According to rev-vdW-DF2, an ordered monolayer of the thiol C11H24S (R-SH → RS* + H*, R = undecyl, H* on a surface anion) on uncovered (101̄0) surface of hexagonal wurtzite-type ZnO (packing density 4.47 molecules/nm², 3 per supercell) (remark: not checked against measurements) has a per-molecule reaction energy ΔE_r (from the uncoated surface and gaseous reactant, ΔE_r < 0 favorable) of -2.58 eV and a reaction energy per unit area relative to the uncoated surface and gas-phase molecules (negative = favorable) of -11.5 eV/nm².
According to rev-vdW-DF2, an ordered monolayer of the phosphonic acid C4H11O3P (R-PO(OH)2 → RPO3* + H2, R = butyl) on bare Pt(111) (4.28 molecules per nm², 2 per cell) (remark: not checked against measurements) has a per-molecule reaction energy ΔE_r (from the uncoated surface and gaseous reactant, ΔE_r < 0 favorable) of -0.12 eV, a reaction energy per unit area relative to the uncoated surface and gas-phase molecules (negative = favorable) of -0.5 eV/nm² and a surface work function prior to functionalisation of 5.99 eV.